Computed values

| Compound | Symmetry | Functional | Result |
|---|---|---|---|
| SnAs3 | Pmm2 | r2SCAN | resistivity times mean free path along worst axis 33.0 ×10⁻¹⁶ Ω m² |
| CaIrZnIn | Cmc21 | r2SCAN | resistivity times mean free path along worst axis 50.1 ×10⁻¹⁶ Ω m² |
| Al8BC5 | R-3m | r2SCAN | resistivity times mean free path along worst axis 203 ×10⁻¹⁶ Ω m² |
| Sc5Si2Se2 | Cmce | r2SCAN | resistivity times mean free path along worst axis 34.4 ×10⁻¹⁶ Ω m²; spin polarisation of current 13 % |